crystal & space group & system & method & remark & result & experiment \\
\hline
AgHg2BSe4 & I-4 & - & GGA-PBEsol & - & shear modulus (Hill average) 18.47 GPa; Young's modulus (Hill average) 50.52 GPa; elastic constant C11 80.47 GPa; elastic constant C12 55.06 GPa; elastic constant C13 55.47 GPa; elastic constant C33 78.34 GPa & - \\
Sb$_3$Te$_2$ & R$\bar{3}$m, no. 166 & - & PET-OMAD-S (machine-learned potential) & doubtful: it relaxed to a cell whose proportions differ from the given one's by over 8% & shear modulus (Hill average) 12.57 GPa; Young's modulus (Hill average) 34.42 GPa; elastic constant C11 67.95 GPa; elastic constant C12 30.11 GPa; elastic constant C13 36.44 GPa; elastic constant C33 52.60 GPa & - \\
MgZnLa4N4 & Cmmm & - & PET-OMAD-S (machine-learned potential) & - & shear modulus (Hill average) 34.78 GPa; Young's modulus (Hill average) 93.37 GPa; highest zone-centre vibration of the computed cell 448.1 cm⁻¹; Poisson's ratio (Hill average) 0.342; longitudinal speed of sound in a polycrystal 4.794 km/s; transverse speed of sound in a polycrystal 2.347 km/s & - \\
Ti6Mn3TlSn2 & Cmmm & - & PET-OMat-S (machine-learned potential) & - & shear modulus (Hill average) 26.27 GPa; Young's modulus (Hill average) 72.46 GPa; Poisson's ratio (Hill average) 0.379; longitudinal speed of sound in a polycrystal 4.260 km/s; transverse speed of sound in a polycrystal 1.880 km/s; elastic Debye temperature 247.5 K & - \\
ordered ScAl$_{0.5}$In$_{1.5}$Se$_3$ & Cm, no. 8 & - & GGA-PBEsol & - & shear modulus (Hill average) 24.87 GPa; Young's modulus (Hill average) 63.48 GPa; highest zone-centre vibration of the computed cell 290.4 cm⁻¹; energy of mixing from ScInSe2 and AlInSe2 in the R3m structure 20.46 meV/atom; Poisson's ratio (Hill average) 0.276; longitudinal speed of sound in a polycrystal 3.852 km/s & - \\
ordered Sn$_{0.5}$Ge$_{0.5}$C$_2$ & P3m1, no. 156 & - & PET-OMAD-S (machine-learned potential) & - & shear modulus (Hill average) 45.62 GPa; Young's modulus (Hill average) 123.8 GPa; elastic constant C11 293.8 GPa; elastic constant C12 92.08 GPa; elastic constant C13 78.16 GPa; elastic constant C33 228.1 GPa & - \\
Na2LiNbS4 & P-42m & - & GGA-PBEsol & - & shear modulus (Hill average) 4.42 GPa; Young's modulus (Hill average) 11.51 GPa; elastic constant C11 24.83 GPa; elastic constant C12 2.43 GPa; elastic constant C13 1.78 GPa & - \\
Sc$_2$MoZn$_5$ & I4mm, no. 107 & - & PET-OMat-S (machine-learned potential) & - & shear modulus (Hill average) 34.59 GPa; Young's modulus (Hill average) 92.22 GPa; elastic constant C11 110.9 GPa; elastic constant C12 87.60 GPa; elastic constant C13 76.88 GPa; elastic constant C33 123.5 GPa & - \\
BaAg2S2 & I4/mmm & - & r²SCAN & - & shear modulus (Hill average) 23.57 GPa; Young's modulus (Hill average) 62.40 GPa; elastic constant C11 105.5 GPa; elastic constant C12 35.03 GPa; elastic constant C13 38.69 GPa & - \\
Rb5NaSOTe & P4mm & - & HISS & - & shear modulus (Hill average) 2.96 GPa; Young's modulus (Hill average) 8.32 GPa; highest zone-centre vibration of the computed cell 440.8 cm⁻¹; energy of mixing from Rb5NaO2Te and Rb5NaS2Te in the P4/mmm structure 3.511 meV/atom; Poisson's ratio (Hill average) 0.405 & - \\
ordered Mg$_{0.4}$Zn$_{0.6}$S$_{0.8}$Se$_{0.2}$ & R3m, no. 160 & - & PET-OMAD-S (machine-learned potential) & - & shear modulus (Hill average) 23.46 GPa; Young's modulus (Hill average) 62.72 GPa; elastic constant C11 103.5 GPa; elastic constant C12 47.38 GPa; elastic constant C13 40.31 GPa; elastic constant C33 112.7 GPa & - \\
SiO$_2$ & C222$_1$, no. 20 & pressurized to 6 GPa & PET-OMAD-S (machine-learned potential) & - & shear modulus (Hill average) 22.88 GPa; Young's modulus (Hill average) 59.19 GPa; Poisson's ratio (Hill average) 0.293; longitudinal speed of sound in a polycrystal 5.404 km/s; transverse speed of sound in a polycrystal 2.921 km/s; elastic Debye temperature 419.3 K & SiO2 (amorphous) at ambient pressure: Young's modulus 73 GPa (bulk); SiO2 (amorphous, fused silica) at ambient pressure: longitudinal speed of sound 6000 m/s (298 K, approximate typical value); SiO2 (amorphous, vitreous silica) at ambient pressure: transverse speed of sound 3.75 km/s (ultrasonics); SiO2 (amorphous, vitreous) at ambient pressure: shear modulus 31 GPa (298 K), Poisson's ratio 0.17 (298 K); SiO2 (α, P3121) at ambient pressure: Debye temperature 572 K (calorimetric, from low-temperature specific heat) \\